Simulation summary

HSE06-D3(BJ)//r²SCAN+rVV10 run on (110) surface of germanium with every outermost atom terminated by a single hydrogen atom, etch step (*Ge)(*GeH)2Ge• + BCl3(g) → (*Ge)(*GeH)2GeCl + BCl2(g) (the dangling bond taking Cl from BCl3), A_cell = 1.36 nm² (remark: this method missed its lab check on barriers; semilocal DFT tends to lower or remove radicals' barriers) finished: reaction barrier measured from the adsorbed initial state = 1.36 eV, barrier height relative to the separated reactants = 0.93 eV, overall activation energy (maximum energy rise from any state to any later state, desorption included) = 1.68 eV
HSE06-D3(BJ)//r²SCAN+rVV10 with a ωB97M-V cluster correction run on β-Si3N4(0001) with NH2 at 6.0 × 10¹⁴ cm⁻² and NH at 6.0 × 10¹⁴ cm⁻², reaction N-H* + N-B(NH2)2* → (N)2B(NH2)* + NH3 (condensation; following N-H* + BCl3 → N-BCl2* + HCl and then N-BCl2* + NH3 → N-BCl(NH2)* + HCl and then N-BCl(NH2)* + NH3 → N-B(NH2)2* + HCl; the grafted B is bonded to one NH of the surface), A_cell = 1.50 nm² (remark: not checked against measurements; a higher saddle may lie on the way; the saddle covers only part of the step) finished: reaction barrier = 1.65 eV, transition-state energy relative to the adsorbed products = 0.49 eV
HSE06-D3(BJ)//r²SCAN+rVV10 run on α-cristobalite SiO2(101) surface with a single-silanol density of 4.9 nm⁻², reaction O-SiMe2Cl* + O3 → O-SiMeCl(OOOMe)* (oxidant's insertion; following O-H* + SiMe2Cl2 → O-SiMe2Cl* + HCl; the grafted Si is bonded to one O of the surface), in-plane supercell area 1.63 nm² (remark: not checked against measurements; one determinant describes ozone poorly) finished: activation energy with respect to the adsorbed reactant = 1.18 eV, transition state energy with respect to the isolated reactants = 1.12 eV, reverse activation barrier Ea(rev) = 3.86 eV, overall reaction barrier, maximum energy rise from any state to a subsequent state = 1.18 eV
rev-vdW-DF2//r²SCAN+rVV10 run on H-terminated Si0.5Ge0.5(100)-(2×1) with one H per dimer atom, reaction Si-H* + Ti(NMe2)4 → Si-Ti(NMe2)3* + HNMe2 (ligand exchange on a hydrogen-ended surface), in-plane supercell area 1.22 nm² (remark: not checked against measurements; a lower path may exist; one random arrangement of the alloy; the saddle covers only part of the step) finished: activation energy with respect to the adsorbed reactant = 0.53 eV, transition state energy with respect to the isolated reactants = -0.05 eV, barrier for the back reaction of the adsorbed products = 0.13 eV, overall activation energy, largest rise from any state to a later one, with desorption included = 0.53 eV
RPBE//r²SCAN+rVV10 run on otherwise clean Ge(001)-(2×1) surface, reaction H* + Br* → HBr(g) (recombinative desorption) at the two atoms of one dimer (Ge-H and Sn-Br), in-plane supercell area 2.56 nm² (remark: r2SCAN+rVV10 missed its lab check on barriers; a lower path may exist; other bonds change too; the saddle covers only part of the step; the saddle may be that of another motion) finished: activation energy barrier (Ea) = 1.61 eV, reverse reaction barrier measured from an intermediate = 1.57 eV, overall activation energy, largest rise from any state to a later one, with desorption included = 1.62 eV
RPBE//r²SCAN+rVV10 run on otherwise H-passivated 4H-SiC (11-20) surface, reaction F* + H* → HF(g) (recombinative desorption) at two bonded surface atoms (Si-F and C-H), A_cell = 1.07 nm² (remark: r2SCAN+rVV10 missed its lab check on barriers) finished: reaction barrier = 3.52 eV, transition-state energy relative to the adsorbed products = 0.07 eV, overall activation energy (maximum energy increase from any state to any later state, including desorption) = 3.84 eV
ωB97M-V//r²SCAN+rVV10 run on clean GaAs(110), reaction SbH3(g) → SbH2* + H* (dissociative adsorption; SbH2 goes to the Ga atom and H to the As atom) at two bonded surface atoms (bare Ga and bare As), 1.35 nm² cell (remark: r2SCAN+rVV10 missed its lab check on barriers) finished: activation energy with respect to the adsorbed reactant = 1.29 eV, transition state energy with respect to the isolated reactants = 0.59 eV, reverse activation barrier Ea(rev) = 1.04 eV
r²SCAN+rVV10 run on 2×1-reconstructed Si(001) with all other surface sites terminated by H, reaction Ga(CH3)2* + H* → GaCH3* + CH4(g) (elimination from an adsorbed fragment; the group's CH3 leaves with the other site's H, and its Ga atom bonds to that site) at the two atoms of one dimer (Si-Ga(CH3)2 and Si-H), A_cell = 2.36 nm² (remark: not checked against measurements) finished: reaction barrier = 1.89 eV, transition-state energy relative to the adsorbed products = 1.19 eV
RPBE//r²SCAN+rVV10 run on amorphous Al2O3 with a surface OH concentration of 7.2 per nm², reaction O-H* + Si2Cl6 → O-Si(SiCl3)Cl2* + HCl (first ligand exchange; SiCl3 = trichlorosilyl), in-plane supercell area 1.11 nm² (remark: r2SCAN+rVV10 missed its lab check on barriers; a higher saddle may lie on the way; one patch of a glass that a learned potential made; other bonds change too) finished: activation energy with respect to the adsorbed reactant = 0.14 eV, transition state energy with respect to the isolated reactants = 0.68 eV, barrier for the back reaction of the adsorbed products = 0.65 eV, overall activation energy, largest rise from any state to a later one, with desorption included = 0.68 eV
rev-vdW-DF2//r²SCAN+rVV10 run on hydroxylated monoclinic ZrO2(-111), with 4.5 bridging OH per nm², reaction O-H* + Ti(OiPr)4 → O-Ti(OiPr)3* + iPrOH (first ligand exchange), 1.33 nm² cell (remark: r2SCAN+rVV10 missed its lab check on barriers) finished: ΔE‡ relative to the adsorbed reactants = 0.77 eV, ETS relative to the separated reactants = -2.12 eV, transition-state energy relative to the adsorbed products = 0.06 eV, overall activation energy (maximum energy increase from any state to any later state, including desorption) = 0.77 eV
r²SCAN+rVV10 run on hydrogenated amorphous silicon (a-Si:H) containing 10% hydrogen (H12Si108 supercell), reaction Si-H + NH3 → Si-NH2 + H2 of one molecule with one Si-H bond, at one representative 1.5 Å bond, attacked Si with bond lengths Si–H 1.50 Å and Si–Si 2.30, 2.32 and 2.32 Å, leaving H bonded to 1 Si (remark: barely checked against measurements; a learned potential made the glass; other bonds change too; probably about 0.2 eV too low, to judge by coupled cluster on molecules; the highest of 2 saddles; includes the molecule's move from another atom, where it may react more easily) finished: ETS − E(lowest state of the molecule beside the bond) = 1.54 eV
r²SCAN+rVV10 run on AlN (000-1) surface, 2×2, Al adatoms, otherwise adsorbate-free, reaction N2H4(g) → N2H3* + H* (dissociative adsorption; N2H3 goes to the Al adatom and H to the N rest atom) at an adatom and the nearest rest atom (bare Al and bare N), in-plane supercell area 1.00 nm² (remark: this method missed its lab check on barriers) finished: activation energy with respect to the adsorbed reactant = 0.58 eV, transition state energy with respect to the isolated reactants = -1.66 eV, reverse activation barrier Ea(rev) = 1.49 eV